DFT results

gas-phase dissociative ionization e⁻ + Et2O → CH3CH2OCH2CH2⁺ (rearranged) + H + 2 e⁻, parent molecule: diethyl ether / r2SCAN-D4//ωB97X-D3(BJ) / thermochemical threshold at 0 K: 10.00 eV
non-crystalline In–Ga–Zn oxide with [In]:[Ga]:[Zn] = 5:1:3, O atom (bonded to 1 In, 1 Ga and 1 Zn; 3.12 Å from the defect) at interstitial H (charge -1; as a hydroxyl; nearest metals Zn at 2.3 Å, Zn at 2.6 Å, Zn at 2.6 Å, In at 2.7 Å and Ga at 3.0 Å) / r²SCAN (remark: not checked against measurements; a learned potential made the glass; it may ionize in a larger cell; metals trap two of the electrons, and in HSE06 such forms are almost never as stable as charge +1; without the cell's charged background, about 0.2 eV higher per unit of positive charge; with the core hole its sign may differ) / ΔE_B(O 1s, initial state) with respect to the pristine-film O average: 0.12 eV / initial-state O 1s core-level binding energy shift relative to the same atom in the defect-free structure: -0.01 eV
the gas-phase ligand exchange TaCl5 + SiH2I2 → TaCl4I + SiH2ClI / transition-state theory with Eckart tunneling on CCSD(T)//ωB97X-D3(BJ) (remark: not checked against measurements; its basis overbinds saddles with such heavy atoms, so the barrier is probably too low) / log10 of the bimolecular rate constant in cm³/(molecule·s) at 100 °C (high-pressure limit): -24.4 / log10 of the bimolecular rate constant in cm³/(molecule·s) at 200 °C (high-pressure limit): -22.5 / log10 of the bimolecular rate constant in cm³/(molecule·s) at 300 °C (high-pressure limit): -21.2 / log10 of the bimolecular rate constant in cm³/(molecule·s) at 400 °C (high-pressure limit): -20.3
the reaction SiI3CH2CHCH2* → CH2CHCH2* + SiI3* on Co/Si-terminated CoSi(100) / r2SCAN+rVV10//rev-vdW-DF2 (remark: not checked against measurements; the slab's lower magnetic state isn't used) / reaction energy E_rxn, non-interacting separate adsorbates: -1.24 eV
amorphous SiO2 with 4.1 OH per 100 Å² of surface, reaction [C5H9O2]* + Mo(CO)6 → [C5H9O2]Mo(CO)5* + CO at a full inhibitor layer of pivalic acid (bound by tBuCOOH + OH* → C5H9O2* + H2O; 2.8 per nm²), less one molecule per cell,, surface cell area 1.45 nm² / r2SCAN+rVV10 (remark: not checked against measurements; one patch of a glass that a learned potential made; the separated products may be too high; the slab has a lower form) / reaction energy from the separated reactants to the separated products: 0.42 eV
β-Si3N4(0001) covered with NH2 (6.0 nm⁻²) and NH (6.0 nm⁻²), band of the antisymmetric Mo-F stretch of F bonded to Mo (mixed with the wag of NH2 bonded to Si; motion of the slab's own bonds; 5 modes per cell) at the reacting site before the step N-MoF5* + N2H4 → N-MoF4(NHNH2)* + HF (earlier: MoF6 binds at N-H and loses F as HF; one surface proton had also moved), 1.5 nm² surface cell / PBEsol (remark: such values missed their lab check in r2SCAN+rVV10; less sure, as it couples to atoms that were held) / ω_harm (intensity-weighted mean): 546 1/cm
pristine iridium (111) substrate, O atom (bonded to C; O-C 1.14 Å; one of 3 alike) of intact adsorbed Mo(CO)6, adsorption density 0.98 nm⁻² / r2SCAN+rVV10 (remark: at best metastable, as a reacted form is lower) / vertical offset Δz from the highest non-H atom of the pre-adsorption surface: 4.5 angstrom
SiH(CH3)2 adsorbed on Mo(110) / rev-vdW-DF2 (remark: this method missed its lab check) / energy of formation from CH4(g), SiH4(g) and H2(g): -1.25 eV